Simulation summary

crystal	case	method	remark	result
NH₂O⁻-mediated Si–Ge bond scission in the SiGe model cluster SiH₂(GeH₃)-GeH₃ in water	with 3 extra explicit water molecules and 1 M etchant, via an associative route	ωB97M-V/SMD//B3LYP-D4	this method missed its lab check; no saddle was found, so a constrained structure stands in for it	TS2 electronic energy (Si-Ge bond breaks, vs. free reactants) -43.2 kJ/mol
aqueous-phase F⁻-induced B–O cleavage of the borosilicate glass model BF₂–OSi(OH)₃	with 3 extra explicit water molecules and 1 M etchant, via an associative route	ωB97M-V/SMD//B3LYP-D4	this method missed its lab check; the vibrations don't confirm a saddle	electronic energy of the second transition state relative to the separated reactants (B-F forms, B-O breaks and H transfer) -49.2 kJ/mol